Simulation summary

r2SCAN gives Hf3ScN4 [Pm-3m] a ΔE_f of -2.01 eV per atom. As measured, SbSI (phase not stated) has a formation enthalpy of -0.367 eV/atom (vapour pressure measurement). PBE+D3(BJ) predicts that SbSI [Pnma] has a ΔE_f of -0.54 eV per atom.